According to rev-vdW-DF2, solid Lu(bipy)(C6H9O2)3 (C6H9O2 has SMILES CCC(=O)C=C(C)[O-]) (molecular crystal, space group P21/c, Z = 4 in the primitive cell, hypothetical structure based on the Er analogue) has a mass per unit volume of 1.659 g/cm³ and a unique-axis length of 22.787 Å.

According to r2SCAN+rVV10, Sr/Sn co-substituted wurtzite GaN with cation-site fractions of 16.7% Sr and 16.7% Sn (σ = 0, single SQS configuration, Ga<sub>32</sub>Sr<sub>8</sub>Sn<sub>8</sub>N<sub>48</sub>) has a volumetric mass density of 5.945 g/cm³.

At the r2SCAN+rVV10 level, monoclinic (P21/c) HfO2 with Sn on 6.25% of the cation sites (clamped to the polar phase's (001) plane at 0% biaxial strain, in its own lowest orientation, one quasi-random Hf30Sn2O64 cell) shows a volumetric mass density of 10.088 g/cm³ and an effective polar phonon wavenumber of 346 1/cm.

According to r2SCAN+rVV10, tetragonal (P42/nmc) Hf0.75Zr0.25O2 with Mg on 3.12% of the cation sites and compensating vacancies on 1.56% of the O sites (stress-free, one quasi-random Hf23Zr8MgO63 cell) has a volumetric mass density of 9.222 g/cm³ and an effective polar phonon wavenumber of 165 1/cm.

At the PBEsol level, zirconium atoms randomly occupying silicon lattice sites in nickel silicide (NiSi) [Pnma] (c = 3.1/100 per lattice site, or 6% relative to Si sites only) (remark: many defects may have changed form on relaxing) shows a crystallographic density D<sub>x</sub> of 6.24 g/cm³ and a volume change relative to the perfect crystal with the same number of lattice sites (uncertainty at least 0.5 percentage points) of 2.1 %.

At the PBEsol level, chlorine atoms randomly occupying nickel lattice sites in NiAl intermetallic [Pm-3m] (c = 2.8/100 per lattice site, or 6% relative to Ni sites only) shows a crystallographic density D<sub>x</sub> of 5.82 g/cm³ and a volume change relative to the perfect crystal with the same number of lattice sites (uncertainty at least 0.5 percentage points) of 3.0 %.

At the rev-vdW-DF2 level, solid C4ClF10Sb (SMILES FC(F)(F)[C](F)(F)[Sb]([Cl])[C](F)(F)C(F)(F)F) (molecular crystal, space group P21/c, Z = 4 in the primitive cell) (remark: the crystal's bond lengths may be wrong, to judge by measurements) shows a mass per unit volume of 2.750 g/cm³, a unique-axis length of 10.640 Å and a wavenumber of the lowest-lying optical phonon at the Brillouin zone center of 16 1/cm.

According to rev-vdW-DF2, solid Ga(thd)3 (hypothetical molecular crystal isostructural with the Sc analogue, space group C2/c, 4 f.u. per primitive cell, ordered approximation to a disordered crystal) has a mass per unit volume of 1.141 g/cm³ and a unique-axis length of 17.214 Å.

According to rev-vdW-DF2, solid Zr(C15H39N4Si3)(Me) (C15H39N4Si3 has SMILES C[Si](C)(C)[N-]CCN(CC[N-][Si](C)(C)C)CC[N-][Si](C)(C)C) (crystalline molecular solid, Pbca phase, Z = 8 per primitive cell) has a mass per unit volume of 1.237 g/cm³, a smallest lattice constant of 15.770 Å, a second-shortest cell length of 17.649 Å and a largest unit cell dimension of 17.978 Å.

At the PBEsol level, nickel atoms randomly occupying titanium lattice sites in titanium silicide (TiSi<sub>2</sub>) [Fddd] (c = 11.9/100 per lattice site, or 36% relative to Ti sites only) shows a crystallographic density D<sub>x</sub> of 4.51 g/cm³ and a volume change relative to the perfect crystal with the same number of lattice sites (uncertainty at least 0.5 percentage points) of -3.9 %.

According to PBEsol, tin atoms randomly occupying iridium lattice sites in Ir [Fm-3m] (c = 5.8/100 per lattice site) has a crystallographic density D<sub>x</sub> of 21.7 g/cm³ and a volume change relative to the perfect crystal with the same number of lattice sites (uncertainty at least 0.5 percentage points) of 2.1 %.

According to rev-vdW-DF2, solid C10H16N2S4Te (SMILES S=C(S[Te]SC(=S)N1CCCC1)N1CCCC1) (molecular crystal, space group P21/c, Z = 4 in the primitive cell) has a mass per unit volume of 1.895 g/cm³ and a unique-axis length of 11.657 Å.